{"compound": "GaMoO4", "space_group": "I41md", "method": "r²SCAN+U", "energy of formation [eV per atom]": -2.03}
{"compound": "MoN", "space_group": "P6_3/mmc, no. 194", "method": "r2SCAN meta-GGA", "energy of formation [eV per atom]": -0.50, "experiment": "MoN (phase not stated): formation enthalpy = -70 kJ/mol"}
{"compound": "GeSb4Se4", "space_group": "P-3m1, no. 164", "method": "r²SCAN+D4", "energy of formation [eV per atom]": -0.17}
{"compound": "Cs2RbH3", "space_group": "P-3m1, no. 164", "method": "DFT (PBEsol)", "energy of formation [eV per atom]": -0.16}
{"compound": "CsHgSbTe3", "space_group": "P2_1/m, no. 11", "method": "r2SCAN meta-GGA", "energy of formation [eV per atom]": -0.51}
{"compound": "Ni2FeS3", "space_group": "P6_3/mcm, no. 193", "method": "r2SCAN meta-GGA", "energy of formation [eV per atom]": -0.46}
{"compound": "ordered Rb0.5Li0.5N", "space_group": "Pmmm, no. 47", "method": "r2SCAN meta-GGA", "energy of formation [eV per atom]": -0.06}
{"compound": "SrNiSi3", "space_group": "I4mm, no. 107", "method": "r2SCAN meta-GGA", "energy of formation [eV per atom]": -0.45}
{"compound": "AgCd3", "space_group": "P-6m2, no. 187", "method": "r2SCAN meta-GGA", "energy of formation [eV per atom]": -0.03, "experiment": "AgCd3 (P63/mmc): formation enthalpy = -20.6 kJ/mol (298 K)"}
{"compound": "Ca3Sb2", "space_group": "P-3m1, no. 164", "method": "r²SCANh", "energy of formation [eV per atom]": -1.23, "experiment": "formation enthalpy = -728 kJ/mol (La2O3 type (D5_2), 298 K)"}
{"compound": "NiGeS", "space_group": "Pca2_1, no. 29", "method": "r²SCAN+rVV10", "energy of formation [eV per atom]": -0.44}
{"compound": "CdGa3(CN2)N3", "space_group": "P3m1", "method": "HSE06 hybrid DFT", "energy of formation [eV per atom]": -0.19}
{"compound": "Nd7Th", "space_group": "Fm-3m", "method": "r²SCAN+rVV10", "energy of formation [eV per atom]": 0.03}
{"compound": "PF3", "space_group": "P2_13, no. 198", "method": "HSE06+D3", "energy of formation [eV per atom]": -2.42}
{"compound": "ZnBe2Te3", "space_group": "Cmc2_1, no. 36", "method": "r2SCAN meta-GGA", "energy of formation [eV per atom]": -0.49}
{"compound": "BiReO4", "space_group": "Cmcm", "method": "r2SCAN meta-GGA", "energy of formation [eV per atom]": -1.58}